[r2SCAN+D3(BJ)] SSe7Sn4 (Cm, No. 8), sheet, number of layers: 1 (remark: doubtful): CBM depth below vacuum = 5.19 eV
[HSE06] SeTe2, neutral tellurium vacancy (6-fold site) in a sheet, 48-atom host supercell (remark: doubtful: the cells may differ in a second way, such as a distortion that only some of them made, so their differences needn't come from the stated change): CBM depth below vacuum = 4.64 eV
[r²SCAN] In4SSe3, sheet (remark: doubtful): CBM depth below vacuum = 4.34 eV
[HSE06] GeInS3, sheet: CBM depth below vacuum = 4.27 eV
[LDA] Cd3S2Se2Zn (Amm2, No. 38), (010) face, 5.3-Å-thick slab: CBM depth below vacuum = 3.87 eV
[HSE06] GeNiO3 (R-3, No. 148), (0001) face, 9.1-Å-thick slab: CBM depth below vacuum = 2.17 eV
[r2SCAN+D3(BJ)] H4IP (P4/nmm, No. 129), sheet, number of layers: 1: CBM depth below vacuum = 1.73 eV
[PBEsol+D3(BJ)] AlGaS2Se (Cm, No. 8), (010) face, 11.2-Å-thick slab: CBM depth below vacuum = 4.16 eV